| formula | space group | case | functional | remark | result |
|---|---|---|---|---|---|
| MnBi2Se4 | I41/amd, #141 | neutral Se vacancy (V(Se)), 28-atom supercell | r2SCAN | - | net μ_spin per cell 0.000 μ_B; max. atomic spin moment m_s 4.331 μ_B |
| BaCo3NiO8 | R-3m, #166 | Ir incorporated on the Ni sublattice (Ir(Ni)), on 1 of 4 sublattice sites | HISS | - | net μ_spin per cell 5 μ_B; max. atomic spin moment m_s 1.119 μ_B |
| VWMoMn | F-43m, #216 | Ti incorporated on the vanadium sublattice (Ti(V)), on 1 of 8 sublattice sites | r2SCAN | doubtful: the moment doesn't fit the electron count, so bands are partly filled on this k-mesh | net μ_spin per cell 4.346 μ_B; max. atomic spin moment m_s 2.475 μ_B |
| SrAl2Ge2O8 | P-3, #147 | Ga incorporated on the Ge sublattice (Ga(Ge)), Ga doping level: 12.5% | PBEsol | - | net μ_spin per cell 1 μ_B; max. atomic spin moment m_s 0.513 μ_B |
| Hf2TiVO8 | Pmmm, #47 | neutral antisite vanadium on the Hf sublattice (site 2 of 2), 36-atom supercell | r2SCAN+D3(BJ)-ATM | - | net μ_spin per cell 4 μ_B; max. atomic spin moment m_s 1.004 μ_B |
| Ba4MnTaO8 | Cmmm | neutral O vacancy (next to 1 Mn and 1 Ta), 28-atom cell | mBEEF | - | net μ_spin per cell 8 μ_B; max. atomic spin moment m_s 4.288 μ_B |
| ordered Mg0.25Zn0.75S0.75Te0.25 | Pm, #6 | Li incorporated on the Zn sublattice (Li(Zn)) (site 3 of 3), Li doping level: 16.7% | mBEEF | doubtful: the k-mesh, or the interpolation on it, may be too coarse | net μ_spin per cell 0.500 μ_B; max. atomic spin moment m_s 0.132 μ_B |
| LiFeTi2O6 | R3, #146 | neutral O vacancy (V(O)) (site 1 of 2), 40-atom supercell | r2SCAN+rVV10 | not the ground state | net μ_spin per cell 18 μ_B; max. atomic spin moment m_s 3.979 μ_B |
| CdBiS2Cl | C2/m | Te substituting for Cl, 1 in 6 | PBEsol | - | net μ_spin per cell 1 μ_B; max. atomic spin moment m_s 0.391 μ_B |
| Co3C2Se2O10 | C2/m, #12 | Ni incorporated on the Co sublattice (Ni(Co)) (site 1 of 2), on 1 of 6 sublattice sites | r2SCAN | - | net μ_spin per cell 17 μ_B; max. atomic spin moment m_s 2.653 μ_B |
| LaAl3O6 | C2/c | Hf substituting for La, 1 in 4 | AM05 | doubtful: the moment doesn't fit the electron count, so bands are partly filled on this k-mesh | net μ_spin per cell 0.887 μ_B; max. atomic spin moment m_s 0.520 μ_B |
| wolframite-type InVO4 | P2/c | Hf substituting for V, 1 in 4 | r2SCAN | - | net μ_spin per cell 1 μ_B; max. atomic spin moment m_s 0.418 μ_B |
| Pb3TiO5 | P21 | Li substituting for Pb (site 2 of 3), 1 in 12 | r2SCAN+rVV10 | - | net μ_spin per cell 1 μ_B |
| Mg2PN3 | Cmc21 | Cd substituting for P, 25% Cd | WC | - | net μ_spin per cell 3 μ_B; max. atomic spin moment m_s 0.749 μ_B |
| ordered Cd0.875Hg0.125S0.875Se0.125 | R3m, #160 | neutral Cd vacancy (V(Cd)) (site 7 of 7), 48-atom supercell | TM | doubtful: the moment doesn't fit the electron count, so bands are partly filled on this k-mesh | net μ_spin per cell 1.322 μ_B; max. atomic spin moment m_s 0.153 μ_B |
| AlSeO4F | P-1 | neutral F vacancy, 28-atom cell | PBEsol | - | net μ_spin per cell 1 μ_B |
| LiNbO3-type ZnGeO3 | R3c | B substituting for Ge, 1 in 8 | LDA+U | - | net μ_spin per cell 0.998 μ_B; max. atomic spin moment m_s 0.140 μ_B |
| Ba2IrO4 | P4/mmm, #123 | neutral O vacancy (V(O)), 28-atom supercell | r2SCAN+D3(BJ)-ATM | not the ground state | net μ_spin per cell 8 μ_B; max. atomic spin moment m_s 1.341 μ_B |
| chalcopyrite CdSiAs2 | I-42d | Ge substituting for As, 1 in 16 | WC | - | net μ_spin per cell 0.925 μ_B; max. atomic spin moment m_s 0.098 μ_B |
| MgV2O4 | I41/amd, #141 | Cu incorporated on the Mg sublattice (Cu(Mg)), on 1 of 4 sublattice sites | HSE06 | not the ground state | net μ_spin per cell 15 μ_B; max. atomic spin moment m_s 1.853 μ_B |
| ordered LiBa0.5Ca0.5P | P-3m1, #164 | neutral P vacancy (V(P)), 54-atom supercell | r2SCAN | doubtful | net μ_spin per cell 0.162 μ_B; max. atomic spin moment m_s 0.008 μ_B |
| FeCo7 | Fm-3m, #225 | Ru incorporated on the Fe sublattice (Ru(Fe)), on 1 of 4 sublattice sites | PBEsol | doubtful | net μ_spin per cell 51.72 μ_B |
| Ruddlesden–Popper Sr3Ti2O7 | I4/mmm | Hf substituting for Sr (9-fold site), 16.7% Hf | r2SCAN | doubtful: the moment doesn't fit the electron count, so bands are partly filled on this k-mesh | net μ_spin per cell 1.875 μ_B; max. atomic spin moment m_s 0.491 μ_B |
| In5Ga3Te2Se6 | P3m1 | neutral In-on-Se antisite (site 5 of 6), 48-atom cell | LDA | doubtful: the moment doesn't fit the electron count, so bands are partly filled on this k-mesh | net μ_spin per cell 0.750 μ_B; max. atomic spin moment m_s 0.199 μ_B |